DFT results

r2SCAN run on InGaAl2N4 (space group I-42m), -2.4% biaxial strain in the (001) plane finished: cell parameter a = 4.455 angstrom, lattice constant c = 9.309 angstrom, calculated density = 5.293 g/cc, avg. NN distance rNN = 1.928 angstrom, shortest Al–X distance (X in the first shell) = 1.894 angstrom, largest Al–ligand distance in the first coordination shell = 1.894 angstrom